Compound & Case & Theory & Remark & Base-10 logarithm of the per-site net rate in s⁻¹ at 150 °C, assuming no competing reactions & Base-10 logarithm of the per-site net rate in s⁻¹ at 250 °C, assuming no competing reactions & Base-10 logarithm of the per-site net rate in s⁻¹ at 350 °C, assuming no competing reactions \\
\hline
a-HfO$_2$ with an OH site density of 6.7 sites/nm² & reaction O-H* + HfCl4 → O-HfCl3* + HCl at a full inhibitor layer of dichlorodimethylsilane (bound by SiMe2Cl2 + H* → SiC2H6Cl* + HCl; 3.3 per nm²), 1.19 nm² cell, gas at 10 Pa & transition-state theory on r2SCAN+rVV10 & not checked against measurements; one patch of a glass that a learned potential made; with estimated vibrations & -16.8 & -13.8 & -11.8 \\